Computed values

crystal, space group, system, method, WF [eV]
Hf1 In1 Ni1 Pt1, -, "(110)-oriented slab, about 9 Å thick, with Ga for the outermost In", r²SCAN, 4.21
Sr2Cu, I4/mmm, "(110) surface, 8.0 Å film", PBEsol, 2.61
(100)-oriented B1 C1 U1 surface, #63, 3.6 Å film, r²SCAN, 3.09
(010)-oriented Fe1 Ni1 Se4 surface, #14, 11.6 Å film, LDA, 4.81